Calculated properties

A two-dimensional (2D) nanosheet of MgIn2Se4 (space group R-3m) (number of layers: 2) was studied in DFT-r2SCAN, where its CBM depth below vacuum equals 4.6 eV. A two-dimensional (2D) nanosheet of GaTe was studied in DFT-PBEsol, where its CBM depth below vacuum equals 3.8 eV. A two-dimensional (2D) nanosheet of Sn2MgO3 (space group Cmme) (1-layer-thick film) was studied in rev-vdW-DF2, where its CBM depth below vacuum equals 2.9 eV. The (010) face of AgCuS (space group Cmcm) (13.7-Å-thick slab) was studied in LAK, where its CBM depth below vacuum equals 4.2 eV. Within DFT-PBE, a (110) film of AlAs (about 14 Å thick, with Sb for the outermost As) is found to have a CBM depth below vacuum of 4.2 eV. The (100) face of MgZnO2 (space group Pmn2_1) (6.5-Å-thick slab) was studied in DFT-PBEsol, where its CBM depth below vacuum equals 3.6 eV. The (11-20) face of BeMgO2 (space group P3m1) (9.1-Å-thick slab) was studied in HSE06@PBE, where its CBM depth below vacuum equals 1.6 eV. Within r²SCAN+rVV10, a two-dimensional (2D) nanosheet of GeSb2S2Te2 (space group R3m) (1-layer-thick film) (remark: doubtful) is found to have a CBM depth below vacuum of 4.8 eV. Within HSE06@PBE, the (11-20) surface of NaSnP (space group P63mc) (5.8 Å film) is found to have a CBM depth below vacuum of 3.1 eV. The (11-20) face of Al5PAs3Sb (space group R3m) (6.1-Å-thick slab) was studied in revTPSS, where its CBM depth below vacuum equals 5.0 eV. Within DFT-r2SCAN, a two-dimensional (2D) nanosheet of Ge2SeS is found to have a CBM depth below vacuum of 3.3 eV. Within DFT-PBE, the (11-20) face of Al2PAs (space group R3m) (7.9-Å-thick slab) is found to have a CBM depth below vacuum of 4.3 eV. A two-dimensional (2D) nanosheet of MoSeTe (space group Pm) (number of layers: 2) was studied in DFT (LDA) (remark: doubtful), where its CBM depth below vacuum equals 4.2 eV. Within DFT-PBE, the (0001) face of alpha-quartz GeO2 (5.8-Å-thick slab) is found to have a CBM depth below vacuum of 6.1 eV. Within RPBE, a sheet of Al2SeS is found to have a CBM depth below vacuum of 3.8 eV. The (11-20) face of InAlAsSb (space group R3m) (4.4-Å-thick slab) was studied in DFT-PBEsol, where its CBM depth below vacuum equals 3.8 eV. Within DFT-PBE, the (001) face of LiH (space group Fm-3m) (10.1-Å-thick slab) is found to have a CBM depth below vacuum of 1.7 eV. Within HSE06@PBE, the (11-20) face of BiSb (space group R3m) (11.2-Å-thick slab) (remark: doubtful: the step to a band edge, which was taken from another method's bands, may not hold here) is found to have a CBM depth below vacuum of 4.2 eV. The (10-10) face of WZ InAs (15.1-Å-thick slab) was studied in RPBE, where its CBM depth below vacuum equals 4.2 eV. Experimentally, InAs (F-43m) has an electron affinity of 4.9 eV (300 K). Within DFT-PBEsol, the (110) face of zircon-type YAsO4 (7.5-Å-thick slab) is found to have a CBM depth below vacuum of 4.1 eV. A two-dimensional (2D) nanosheet of 3R-MoS2 (space group R3m) (number of layers: 2) was studied in DFT (LDA) (remark: doubtful), where its CBM depth below vacuum equals 4.3 eV. Experimentally, MoS2 (P63/mmc) has an electron affinity of 4 eV. Within HSE06@PBE, the (11-20) face of NaNbO3 (space group R3c) (11.0-Å-thick slab) is found to have a CBM depth below vacuum of 3.3 eV. Within DFT-PBEsol, a two-dimensional (2D) nanosheet of InGaTe2 (remark: doubtful) is found to have a CBM depth below vacuum of 4.0 eV. A two-dimensional (2D) nanosheet of Al7GaTe4Se4 was studied in PBE0@PBE (remark: doubtful), where its CBM depth below vacuum equals 3.1 eV.